Computed values

Cd$_3$S$_4$Se$_2$Zn$_3$ in C2, (100) facet, 18.1 Å thick layer by PET-OMAD-S (machine-learned potential) => E$_{surf}$ 0.4 J/m^2
Y3ScIn4 in P4/mmm, (110) surface, 12.9 Å film by HSE12s (remark: doubtful: it includes the strain energy of another functional's geometry) => E$_{surf}$ 0.9 J/m^2
Mn2Ga5 in P4/mbm, (100) surface, 4.3 Å film by HSE06 hybrid DFT (remark: doubtful: it includes the strain energy of another functional's geometry) => E$_{surf}$ 0.8 J/m^2
HfMoSb$_4$ in Cm, (010) facet, 5.4 Å thick layer by HSE06 hybrid DFT (remark: doubtful: it includes the strain energy of another functional's geometry) => E$_{surf}$ 1.3 J/m^2
C$_5$Hf$_2$Zr$_3$ in C2/m, (100) facet, 4.7 Å thick layer by HISS (remark: doubtful: it includes the strain energy of another functional's geometry) => E$_{surf}$ 4.5 J/m^2
AsIn$_4$N$_3$ in P3m1, (11-20) facet, 5.5 Å thick layer by DFT (PBEsol) => E$_{surf}$ 0.9 J/m^2
GeNiY$_2$ in P2$_1$/m, (010) facet, 4.1 Å thick layer by DFT (PBEsol) => E$_{surf}$ 1.4 J/m^2
Al$_6$Au$_2$Pd in Immm, (100) facet, 4.2 Å thick layer by PET-OMat-S (machine-learned potential) => E$_{surf}$ 1.1 J/m^2
CsF$_6$LaRb$_2$ in C2/m, (010) facet, 7.0 Å thick layer by r2SCAN meta-GGA => E$_{surf}$ 0.2 J/m^2
LaPdPt$_2$Si$_2$ in P-3m1, (10-10) facet, 10.9 Å thick layer by r2SCAN+SOC => E$_{surf}$ 1.7 J/m^2
BiSb$_3$Te$_6$ in Imm2, (100) facet, 8.7 Å thick layer by AM05 (remark: doubtful: it includes the strain energy of another functional's geometry) => E$_{surf}$ 0.2 J/m^2
Cu$_2$S$_3$Si in Fdd2, (010) facet, 16.5 Å thick layer by HSE06 hybrid DFT => E$_{surf}$ 0.4 J/m^2
AgSn in I4/m, (110) facet, 7.5 Å thick layer by DFT (PBEsol) => E$_{surf}$ 0.5 J/m^2
NiRuW$_2$ in I4/mmm, (100) facet, 7.6 Å thick layer by r2SCAN+rVV10 => E$_{surf}$ 3.7 J/m^2
SrTl in Pm-3m, (110) facet, 8.5 Å thick layer by PET-OMat-S (machine-learned potential) => E$_{surf}$ 0.4 J/m^2
F$_2$OPb$_2$ in P4$_2$/nmc, (100) facet, 12.3 Å thick layer by DFT (PBEsol) => E$_{surf}$ 0.3 J/m^2